* B at the Σ19 (116)[1-10] symmetric tilt grain boundary in bcc W, interstitial, 1.62 solute atoms per nm²: LAK + Landauer transport (remark: the same calculation in r2SCAN missed its lab check on pure metals' clean boundaries; the functionals differ widely on the added resistance; may not be converged) specific resistance added to the clean boundary's -0.3 fΩ m², specific resistance 1.27 fΩ m², mean electron reflection probability 49.6 %, Landauer conductance per area 0.3907 ×10¹⁵ S/m²
* orthorhombic (Pca2_1) HfO2(001) ferroelectric capacitor with Mo(110) electrodes at zero bias, 8 cation planes thick, bcc Mo strained to fit the film, abrupt single-domain model, polarization counted from cubic fluorite, polarized from bottom to top, with one O moved from the film's outermost layer into the electrode at the bottom interface, one per 79 Å², neutral cell: PBEsol with a finer k-mesh on r²SCAN+rVV10 geometries (remark: the same calculation in r2SCAN+rVV10 missed its lab check) energy to move that O into the electrode 2.70 eV
* TiN (Fm-3m), Sb migration by the interstitial mechanism: r2SCAN Bader charge of Sb (in the lowest state) -0.88 e, magnetic moment of Sb (in the lowest state) 0 μB, relaxation volume (in the lowest state) 32.8 Å³, shortest Sb-Ti distance (in the lowest state) 2.42 Å, shortest Sb-N distance (in the lowest state) 2.84 Å
* cubic InAs (#216), stretched equally in all directions within (111), thickness unconstrained: PBEsol mean in-plane true stress (at 24% biaxial strain) 9.68 GPa, mean in-plane true stress (at 26% biaxial strain) 9.51 GPa
* gaseous W(C6H6)(CO)3, name: (benzene)tricarbonyltungsten: binary-encounter-Bethe (BEB) theory on G0W0 levels//ωB97X-D3(BJ) (remark: not checked against measurements) total electron-impact ionization cross section at 50 eV 28.2 Å², total electron-impact ionization cross section at 70 eV 29.9 Å², total electron-impact ionization cross section at 100 eV 29.3 Å², total electron-impact ionization cross section at 200 eV 23.6 Å², total electron-impact ionization cross section at 500 eV 14.1 Å², total electron-impact ionization cross section at 1000 eV 8.58 Å²
* monoclinic HfO2 (#14), hafnium vacancy defect paired with hydrogen in an interstitial position, total magnetization (μB): 1 for q = -2, 0 for q = -3: DD-r²SCAN (remark: one charge is never the lowest (negative U); the carrier changes its orbital on the way; the host also self-traps holes; such barriers missed their lab check, and real ones can be far lower) Marcus capture barrier (hole capture at charge -3) 0.05 eV
* CH2CHCCH adsorbed on Si/Ti-terminated C54-TiSi2(131) (axes a < b < c): r²SCAN+rVV10//rev-vdW-DF2 (remark: the same calculation in rev-vdW-DF2 missed its lab check) adsorption energy (negative if bound) -3.74 eV, formation energy (against CH4(g) and H2(g)) 3.89 eV
* Si vacancy near the SiO2/4H-SiC(1-100) interface, 2.8 Å inside the 4H-SiC as measured from interface 1, site with 4 bonds to C: TASK (remark: one site in one model; the same calculation in HSE06 missed its lab check) transition level above valence band of 4H-SiC (-1/-2) 1.87 eV, transition level above valence band of 4H-SiC (-2/-3) 2.54 eV
* amorphous In-Ga-Zn oxide (In:Ga:Zn = 1:4:1), O atom (bonded to 1 In and 2 Ga; 2.78 Å from the defect) at an O vacancy (charge 0; the missing O was bonded to 1 In and 2 Ga; nearest metals Ga at 1.3 Å, In at 1.9 Å, Ga at 2.0 Å, Zn at 3.3 Å and Ga at 3.4 Å): HSE06 on r²SCAN geometries (remark: such values missed their lab check; a learned potential made the glass; the sign means little, as η is near 1) quadrupole coupling C_Q of ¹⁷O 3.75 MHz
* zinc-blende Si0.5Ge0.5, germanium-site boron paired with a silicon vacancy defect, an ordered alloy, charge 0, C3v symmetry, local vibrational mode: the 3rd highest of 3, 2-fold degenerate, in a phonon gap: r2SCAN (remark: may depend on the cell's size and k-points) share of the mode's kinetic energy (on a nearby Ge, the 3rd highest in share of 6 such) 0.04, share of the mode's kinetic energy (on a nearby Ge, the 4th highest in share of 6 such) 0.04, share of the mode's kinetic energy (on a nearby Ge, the 5th highest in share of 6 such) 0.03, share of the mode's kinetic energy (on a nearby Ge, the 6th highest in share of 6 such) 0.03
* monoclinic ZrO2, oxygen-site fluorine paired with zirconium-site lanthanum, charge +1, spin 1/2, on the O site with 3 Zr at a mean 2.09 Å, about C1 symmetry, nucleus: F with 2 Zr at 2.10 to 2.25 Å and 1 La at 2.32 Å, part of the defect, 3.11 Å from the atom with the most spin: HSE06 (remark: a lower, rearranged state exists; in a test radical the isotropic part was over 25% off the all-electron value) principal ¹⁹F hyperfine value (smallest in size) -0.90 MHz, principal ¹⁹F hyperfine value (middle in size) -2.02 MHz, principal ¹⁹F hyperfine value (largest in size) 2.46 MHz, core-polarization part of the isotropic ¹⁹F hyperfine coupling 0.02 MHz
* hydroxylated bixbyite In2O3(111) surface with 3.4 bridging OH groups per nm², N atom (in H3N2; bonded to 2 H and N, and to In of the surface) of the adsorbed product of the step OH* + N2H4 → NHNH2* + H2O, coverage = 0.56/nm2: HSE06 ΔSCF on r²SCAN+rVV10 geometries (remark: the product may have lower forms) core-level N 1s binding energy (from the vacuum level of the adsorbate-free surface, calibrated to one measured line) 405.22 eV
* α-AlF3(11-20), ligand transfer F* + SiHCl(CH3)2 → Cl* + SiHF(CH3)2, which hands Cl to a top Al atom (originally bonded to 5 F), 1.39 nm² cell: rev-vdW-DF2//r²SCAN+rVV10 (remark: not checked against measurements) energy of the most strongly bound state found (relative to the separated reactants) -1.32 eV
* (10-14) facet of MgCl2, reaction Mg(CH3COO)2* → Mg vacancy + Mg(CH3COO)2(g) at a top Mg atom (originally bonded to 5 Cl), 1.56 nm² surface cell: r²SCAN+rVV10 (remark: not checked against measurements) desorption energy of the etch product 3.30 eV
* first transition state in the aqueous cleavage of the Si-As bond of SiH2(OH)-AsH2 (a cluster model of arsenic-doped silicon) by water (helped by H3PO4), 3 further explicit waters, etchant at 1 mol/L, direct path with no adduct; at this point: H transfer: B3LYP-D4/C-PCM Si-As distance (bond to the leaving group) 2.390 Å, magnitude of the imaginary frequency 736 cm-1
* hydroxylated α-Al2O3(0001) termination with 15.3 μ-OH/nm², N atom (in a molecule with no bond to the surface; bonded to H, C and N; donating an H bond to O) of intact adsorbed 1,2,4-triazole, coverage = 0.73/nm2: r²SCAN ΔSCF on r²SCAN+rVV10 geometries core-level N 1s binding energy (from the vacuum level of the adsorbate-free surface, calibrated to one measured line) 405.46 eV